{"formula": "4H-carborundum", "case": "S_{Si} defect, 4H polytype, charge -1, spin 1/2, on the quasi-cubic site of Si, about Cs symmetry, nucleus: S with 3 C at 1.87 to 1.92 Å, part of the defect, 1.91 Å from the atom with the most spin", "xc": "PBEsol on HSE06 geometries", "CQ(³³S) [MHz]": 43.4, "spin-up minus spin-down electron count in the atom's Voronoi cell [electrons]": 0.148}